orthorhombic H₅NBr₂ (Imm2) (under an applied pressure of 2 GPa) was studied in r2SCAN+D3(BJ), where its lowest ω_opt(Γ) (< 0 if imaginary) equals 79.50 cm⁻¹.
orthorhombic K₂CaH₃F (Immm) (-1% (001) biaxial strain) was studied in HSE06+BSE, where its binding energy E_b of the lowest-energy direct exciton equals 1.146 eV, its optical gap (lowest bright exciton) equals 3.369 eV and its BSE refractive index at 589 nm equals 1.879.
Within evGW0@r2SCAN, cotunnite HfO2 (Pnma) (+2.4% biaxial strain in the (001) plane) is found to have a computed direct gap E_g,dir of 5.034 eV. In experiments on unstrained HfO2 (phase not stated), the smallest direct gap is 5.9 eV.
Within r2SCAN+D3(BJ), orthorhombic CsMgAgO₂ (Cmme) (remark: without LO-TO splitting) is found to have a maximum zone-center phonon frequency (no LO-TO splitting) of 564 cm⁻¹.
cubic Mg₂HgPb (Fm-3m) was studied in vdW-DF2, where its lowest ω_opt(Γ) (< 0 if imaginary) equals 47.82 cm⁻¹.
Within MACE-MPA-0 (machine-learned potential), Rh2AlSi2 (P-3m1) is found to have a lowest ω_opt(Γ) (< 0 if imaginary) of 142.2 cm⁻¹.
cubic ZrRuNiGa (F-43m) was studied in PBEsol, where its volume equals 14.5 Å³ per atom.
cubic Mo₆PtRh (Pm-3) was studied in LDA (VWN), where its DOS within ~0.2 eV of E_F equals 1.177 states/eV per atom.